Computed values

rev-vdW-DF2 run on BTeF in R3m finished: Hill shear modulus = 20.35 GPa, polycrystalline Young's modulus (Hill) = 48.76 GPa, single-crystal elastic constant C11 = 118.5 GPa, single-crystal elastic constant C12 = 16.36 GPa, single-crystal elastic constant C13 = 4.73 GPa
r2SCAN run on Ca3Bi2 in P-3m1 (remark: doubtful: it relaxed to a cell whose proportions differ from the given one's by over 8%) finished: volume per atom = 35.7 Å^3/atom
PET-MAD-S 1.6 (machine-learned potential) run on zircon-type VScO4 in I41/amd finished: direction-averaged lattice contribution to the thermal conductivity at 300 K = 4.176 W/m·K, phonon thermal conductivity κ_ph in the plane normal to c at 300 K = 4.044 W/m·K, lattice thermal conductivity κ_L along c at 300 K = 4.441 W/m·K, directionally averaged lattice thermal conductivity at 300 K without isotope scattering = 4.181 W/m·K
MS0 run on Zn6TiO8 in Fm-3m finished: volume per atom = 10.5 Å^3/atom
MACE-MPA-0 (machine-learned potential) run on Pt5Rh in Cmmm, under biaxial strain of +3% in the (010) plane finished: E_strain = 14.66 meV/atom, half-trace of the in-plane stress tensor (compression negative) = 4.613 GPa
HSE06 run on GaInScLu2N5 in Imm2 finished: enthalpy of formation = -1.07 eV per atom
HSE06 run on Al6As5Sb in P-4m2, P = 1 GPa finished: calculated direct gap E_g,dir = 1.707 eV
r2SCAN run on SnCuAsTe in R3m finished: calculated density = 5.879 g/cm3, mean NN distance = 2.499 Å, lattice parameter along the a axis = 4.257 Å, length of lattice vector c = 20.78 Å, average distance from the Sn site to its 4 nearest neighbors = 2.720 Å
r2SCAN run on AlBAs2 in P-4m2, under biaxial strain of -1% in the (001) plane finished: frequency of the lowest Γ-point optical mode (negative values denote imaginary frequencies) = 130.8 1/cm, direction-averaged lattice contribution to the thermal conductivity at 300 K = 91.69 W/m·K, phonon thermal conductivity κ_ph in the plane normal to c at 300 K = 96.21 W/m·K, lattice thermal conductivity κ_L along c at 300 K = 82.64 W/m·K, directionally averaged lattice thermal conductivity at 300 K without isotope scattering = 92.90 W/m·K
rSCAN run on CrSrF6 in P312 finished: magnetic moment per atom = 0.25 μB per atom
GAM run on Ni3O4 in Cmmm (remark: not the ground state; doubtful) finished: volume per atom = 10.2 Å^3/atom
HSE06 run on HfRb2Cl2I4 in C2/m finished: enthalpy of formation = -1.65 eV per atom
r2SCAN run on InBa2PO6 in Fm-3m (remark: without LO-TO splitting) finished: highest phonon wavenumber at q = 0 (without LO–TO splitting) = 742 1/cm
HSE06 run on PdSeO4 in C2/c finished: calculated direct gap E_g,dir = 3.518 eV
HSE06 run on AgLi5H4At2 in C222 finished: electron effective mass = 0.64 m_e
r2SCAN run on CaC2-type BaO2, uniaxially strained by +0.75% along [001] finished: lattice parameter along the a axis = 3.805 Å, calculated density = 5.620 g/cm3, mean NN distance = 1.893 Å, distance from Ba to its farthest first-shell neighbor = 2.791 Å, average strain perpendicular to the loading direction = -0.130 %; vs experiment: unstrained BaO2 (C11, I4/mmm): a = 3.806, c = 6.841 Å; unstrained BaO2 (tetragonal, I4/mmm): density 5.43 g/cm³